1. Pt4Sr3BaTe4 (space group No. 12), [010] axis strained uniaxially by -0.5%: MACE-MPA-0 (machine-learned potential) volume 28 Å³/atom
2. Fe13Ge3 (space group No. 221), under biaxial strain of -0.75% in the (001) plane: GGA-PBEsol volume 11 Å³/atom